1. α-quartz SiO2(0001) with 9.7 geminal silanols per nm², then modified (OH replaced by F: 6.3 per nm²), recoil ejection of SiF2 from the surface, COM kick to SiF₂ along the outward normal, 2 Si-O bonds to slab, group's Si at depth 1.28 Å from topmost atom, A_cell = 1.44 nm², T = 0 K: r2SCAN molecular dynamics (remark: not checked against measurements) est. post-escape outward K.E. of SiF₂O (recoil energy 18.75 eV) 0.64 eV